First-principles data

When SrMgCuP₂ (P3m1) is calculated with MACE-MPA-0 (machine-learned potential), the B0 is 54 GPa.